DFT results

## BCuO4Si (I-4, #82)
DFT (r2SCAN) results
D_calc: 3.96 g/cc
energy relative to the most stable decomposition products: 131 meV/atom
cohesive energy per atom: 5.94 eV/atom

## Sr3Tl intermetallic (Pm-3m, #221)
DFT (r2SCAN) results
D_calc: 4.82 g/cc
cohesive energy per atom: 2.03 eV/atom